Computed values

tantalum mononitride (TaN) (P-62m), S diffusing interstitially, kick-out configuration with S in place of N at the energy minimum, transport along the fastest axis [001], H2S/H2 atmosphere with 1 bar of each gas, hypothetical dilute solution with no compound forming by r2SCAN+rVV10 + harmonic transition-state theory on rescaled r2SCAN geometries and vibrations (remark: not checked against measurements; the small cell strains the interstitial, raising its energy; the small cell strains the saddle, raising its energy; one saddle of the network is mostly a move of host atoms, with an assumed prefactor; a lower path may have been missed) → log₁₀[Φ/(atoms m⁻¹ s⁻¹)] at 100 °C -105.1, log₁₀[Φ/(atoms m⁻¹ s⁻¹)] at 400 °C -49.8, log₁₀[Φ/(atoms m⁻¹ s⁻¹)] at 800 °C -24.0
elemental silver (Ag) (Fm-3m), N diffusing interstitially, in 1 bar NH3 + 1 bar H2, dilute limit assumed, compound phases excluded by PBEsol + harmonic transition-state theory on rescaled r2SCAN geometries and vibrations (remark: the same calculation in r2SCAN missed its lab check on diffusivities) → log₁₀[Φ/(atoms m⁻¹ s⁻¹)] at 100 °C -36.0, log₁₀[Φ/(atoms m⁻¹ s⁻¹)] at 400 °C -9.2, log₁₀[Φ/(atoms m⁻¹ s⁻¹)] at 800 °C 3.4
molybdenum mononitride (MoN) (Pnma), Br diffusing interstitially, kick-out configuration with Br in place of N at the energy minimum, transport along the fastest axis [010], HBr/H2 atmosphere with 1 bar of each gas, hypothetical dilute solution with no compound forming by RPBE + harmonic transition-state theory on rescaled r2SCAN geometries and vibrations (remark: not checked against measurements; the defect's cell may have distorted, which slightly raises its energy; the small cell strains the interstitial, raising its energy; the small cell strains the saddle, raising its energy; the barrier along one axis is at rougher settings; one hop wasn't confirmed by a DFT saddle, so a barrier may be higher; a lower path may have been missed) → log₁₀[Φ/(atoms m⁻¹ s⁻¹)] at 100 °C -159.6, log₁₀[Φ/(atoms m⁻¹ s⁻¹)] at 400 °C -81.2, log₁₀[Φ/(atoms m⁻¹ s⁻¹)] at 800 °C -44.8
WN (Pm-3m), S migration by the interstitial mechanism, at rest S takes a site of N and pushes that atom out, under 1 bar each of H2S and H2, as if the solution stayed dilute and no compound formed by RPBE + harmonic transition-state theory on rescaled r2SCAN geometries and vibrations (remark: not checked against measurements; the lowest interstitial has a host atom off its site, which may take a high barrier to reach; in the undisturbed crystal it would dissolve less, bind to vacancies more strongly and perhaps move faster; one saddle of the network is mostly a move of host atoms, with an assumed prefactor; a lower path may have been missed) → log₁₀[Φ/(atoms m⁻¹ s⁻¹)] at 100 °C -82.6, log₁₀[Φ/(atoms m⁻¹ s⁻¹)] at 400 °C -37.0, log₁₀[Φ/(atoms m⁻¹ s⁻¹)] at 800 °C -15.8
tungsten (W) (Pm-3n), S diffusing interstitially, in 1 bar H2S + 1 bar H2, dilute limit assumed, compound phases excluded by r2SCAN + harmonic transition-state theory (remark: not checked against measurements) → log₁₀[Φ/(atoms m⁻¹ s⁻¹)] at 100 °C -48.7, log₁₀[Φ/(atoms m⁻¹ s⁻¹)] at 400 °C -18.2, log₁₀[Φ/(atoms m⁻¹ s⁻¹)] at 800 °C -4.0
purple gold (AuAl2) (Fm-3m), P diffusing interstitially, P_Au at rest (Au ejected), p(PH3) = p(H2) = 1 bar, infinite dilution, compound formation suppressed by r2SCAN + harmonic transition-state theory (remark: not checked against measurements; the lowest interstitial has a host atom off its site, which may take a high barrier to reach; in the undisturbed crystal it would dissolve less, bind to vacancies more strongly and perhaps move faster; reaching this path from the most stable site may cost more) → log₁₀[Φ/(atoms m⁻¹ s⁻¹)] at 100 °C -13.7, log₁₀[Φ/(atoms m⁻¹ s⁻¹)] at 400 °C 3.1, log₁₀[Φ/(atoms m⁻¹ s⁻¹)] at 800 °C 11.0
rhodium aluminide (RhAl) (Pm-3m), Br diffusing interstitially, Br2 pressure of 1 bar, dilute limit assumed, compound phases excluded by r2SCAN + harmonic transition-state theory (remark: not checked against measurements; the small cell strains the interstitial, raising its energy; the small cell strains the saddle, raising its energy) → log₁₀[Φ/(atoms m⁻¹ s⁻¹)] at 100 °C -120.5, log₁₀[Φ/(atoms m⁻¹ s⁻¹)] at 400 °C -59.0, log₁₀[Φ/(atoms m⁻¹ s⁻¹)] at 800 °C -30.5
dititanium nitride (Ti2N) (P4_2/mnm), P diffusing interstitially, kick-out configuration with P in place of N at the energy minimum, transport along the fastest axis [001], PH3/H2 atmosphere with 1 bar of each gas, hypothetical dilute solution with no compound forming by RPBE + harmonic transition-state theory on rescaled r2SCAN geometries and vibrations (remark: not checked against measurements; the lowest interstitial has a host atom off its site, which may take a high barrier to reach; in the undisturbed crystal it would dissolve less, bind to vacancies more strongly and perhaps move faster; one saddle of the network is mostly a move of host atoms, with an assumed prefactor; a lower path may have been missed; reaching this path from the most stable site may cost more) → log₁₀[Φ/(atoms m⁻¹ s⁻¹)] at 100 °C 2.7, log₁₀[Φ/(atoms m⁻¹ s⁻¹)] at 400 °C 11.3, log₁₀[Φ/(atoms m⁻¹ s⁻¹)] at 800 °C 15.3
TiSi2 (Cmcm), C migration by the interstitial mechanism, in the fastest direction, along [001], under 1 bar each of CH4 and H2, as if the solution stayed dilute and no compound formed by PBEsol + harmonic transition-state theory on rescaled r2SCAN geometries and vibrations (remark: not checked against measurements) → log₁₀[Φ/(atoms m⁻¹ s⁻¹)] at 100 °C -41.2, log₁₀[Φ/(atoms m⁻¹ s⁻¹)] at 400 °C -10.4, log₁₀[Φ/(atoms m⁻¹ s⁻¹)] at 800 °C 4.1
cobalt monosilicide (CoSi) (P2_13), I diffusing interstitially, ground state I on a Si site with the Si atom pushed out, 1 bar I2, dilute limit, no compound formation by r2SCAN + harmonic transition-state theory (remark: not checked against measurements; the small cell strains the interstitial, raising its energy; the small cell strains the saddle, raising its energy; one saddle of the network is mostly a move of host atoms, with an assumed prefactor) → log₁₀[Φ/(atoms m⁻¹ s⁻¹)] at 100 °C -186.6, log₁₀[Φ/(atoms m⁻¹ s⁻¹)] at 400 °C -96.3, log₁₀[Φ/(atoms m⁻¹ s⁻¹)] at 800 °C -54.3
iridium (Ir) (Fm-3m), Ar diffusing interstitially, argon pressure of 1 bar, dilute limit assumed, ignoring compound formation by PBEsol + harmonic transition-state theory on rescaled r2SCAN geometries and vibrations (remark: not checked against measurements; the small cell strains the interstitial, raising its energy; the small cell strains the saddle, raising its energy) → log₁₀[Φ/(atoms m⁻¹ s⁻¹)] at 100 °C -207.6, log₁₀[Φ/(atoms m⁻¹ s⁻¹)] at 400 °C -108.2, log₁₀[Φ/(atoms m⁻¹ s⁻¹)] at 800 °C -62.0
Ti (P63/mmc), S migration by the interstitial mechanism, in the fastest direction, within the (001) plane, under 1 bar of S2, as if the solution stayed dilute and no compound formed by PBEsol + harmonic transition-state theory on rescaled r2SCAN geometries and vibrations (remark: not checked against measurements; beyond the dilute limit, so only a formal value) → log₁₀[Φ/(atoms m⁻¹ s⁻¹)] at 100 °C 41.2, log₁₀[Φ/(atoms m⁻¹ s⁻¹)] at 400 °C 30.7, log₁₀[Φ/(atoms m⁻¹ s⁻¹)] at 800 °C 25.9
NbAl3 (I4/mmm), B migration by the interstitial mechanism, in the fastest direction, nearly isotropic, under 1 bar each of B2H6 and H2, as if the solution stayed dilute and no compound formed by r2SCAN + harmonic transition-state theory (remark: not checked against measurements) → log₁₀[Φ/(atoms m⁻¹ s⁻¹)] at 100 °C -25.1, log₁₀[Φ/(atoms m⁻¹ s⁻¹)] at 400 °C -1.5, log₁₀[Φ/(atoms m⁻¹ s⁻¹)] at 800 °C 9.8
dinickel silicide (Ni2Si) (Pnma), Cl diffusing interstitially, ∥ [010] (fastest axis), P_Cl2 = 1 bar, hypothetical dilute solid solution with no compound formed by r2SCAN+rVV10 + harmonic transition-state theory on rescaled r2SCAN geometries and vibrations (remark: not checked against measurements; the small cell strains the interstitial, raising its energy; the small cell strains the saddle, raising its energy; an unconverged hop may be higher) → log₁₀[Φ/(atoms m⁻¹ s⁻¹)] at 100 °C -71.6, log₁₀[Φ/(atoms m⁻¹ s⁻¹)] at 400 °C -31.9, log₁₀[Φ/(atoms m⁻¹ s⁻¹)] at 800 °C -13.4
OsAl (Pm-3m), Br diffusing interstitially, Br2 pressure of 1 bar, dilute limit assumed, compound phases excluded by r2SCAN+rVV10 + harmonic transition-state theory on rescaled r2SCAN geometries and vibrations (remark: not checked against measurements; the small cell strains the interstitial, raising its energy; the small cell strains the saddle, raising its energy) → log₁₀[Φ/(atoms m⁻¹ s⁻¹)] at 100 °C -107.3, log₁₀[Φ/(atoms m⁻¹ s⁻¹)] at 400 °C -51.7, log₁₀[Φ/(atoms m⁻¹ s⁻¹)] at 800 °C -25.9
Ti2AlN (P6_3/mmc), O diffusing interstitially, direction of maximum diffusivity, lying in (001), in 1 bar H2O + 1 bar H2, extrapolated from the dilute limit ignoring compound formation by r2SCAN + harmonic transition-state theory (remark: not checked against measurements; one saddle of the network is mostly a move of host atoms, with an assumed prefactor; beyond the dilute limit, so only a formal value) → log₁₀[Φ/(atoms m⁻¹ s⁻¹)] at 100 °C 17.5, log₁₀[Φ/(atoms m⁻¹ s⁻¹)] at 400 °C 18.8, log₁₀[Φ/(atoms m⁻¹ s⁻¹)] at 800 °C 19.5
pentatitanium trisilicide (Ti5Si3) (P6_3/mcm), Br diffusing interstitially, ∥ [001] (fastest axis), P_Br2 = 1 bar, hypothetical dilute solid solution with no compound formed by r2SCAN+rVV10 + harmonic transition-state theory on rescaled r2SCAN geometries and vibrations (remark: not checked against measurements; one saddle of the network is mostly a move of host atoms, with an assumed prefactor; beyond the dilute limit, so only a formal value) → log₁₀[Φ/(atoms m⁻¹ s⁻¹)] at 100 °C -16.5
rhenium (Re) (P6_3/mmc), F diffusing interstitially, parallel to [001], where diffusion is fastest, HF and H2 partial pressures of 1 bar each, dilute-solution approximation, ignoring compound formation by PBEsol + harmonic transition-state theory on rescaled r2SCAN geometries and vibrations (remark: not checked against measurements; reaching this path from the most stable site may cost more) → log₁₀[Φ/(atoms m⁻¹ s⁻¹)] at 100 °C -61.3, log₁₀[Φ/(atoms m⁻¹ s⁻¹)] at 400 °C -26.2, log₁₀[Φ/(atoms m⁻¹ s⁻¹)] at 800 °C -9.9
Ta2C (P-3m1), N migration by the interstitial mechanism, in the fastest direction, within the (001) plane, under 1 bar of N2, as if the solution stayed dilute and no compound formed by RPBE + harmonic transition-state theory on rescaled r2SCAN geometries and vibrations (remark: not checked against measurements; one saddle of the network is mostly a move of host atoms, with an assumed prefactor; beyond the dilute limit, so only a formal value) → log₁₀[Φ/(atoms m⁻¹ s⁻¹)] at 100 °C -5.0, log₁₀[Φ/(atoms m⁻¹ s⁻¹)] at 400 °C 5.1, log₁₀[Φ/(atoms m⁻¹ s⁻¹)] at 800 °C 9.9
MoC (P-6m2), F migration by the interstitial mechanism, on the way F takes a site of C and pushes that atom out, in the fastest direction, along [001], under 1 bar each of HF and H2, as if the solution stayed dilute and no compound formed by r2SCAN+rVV10 + harmonic transition-state theory on rescaled r2SCAN geometries and vibrations (remark: not checked against measurements) → log₁₀[Φ/(atoms m⁻¹ s⁻¹)] at 100 °C -82.2, log₁₀[Φ/(atoms m⁻¹ s⁻¹)] at 400 °C -37.5, log₁₀[Φ/(atoms m⁻¹ s⁻¹)] at 800 °C -16.8